First-principles data

non-crystalline InGaZnO4, Ga atom (bonded to 5 O; 3.82 Å from the defect) at an O vacancy (charge +2; the missing O was bonded to 2 In, 1 Ga and 1 Zn; nearest metals Ga at 2.2 Å, Zn at 2.4 Å, In at 2.4 Å, In at 3.0 Å and Zn at 3.4 Å) / HSE06 on r2SCAN geometries (remark: such values missed their lab check; a learned potential made the glass) / quadrupole coupling C_Q of ⁷¹Ga 16.4 MHz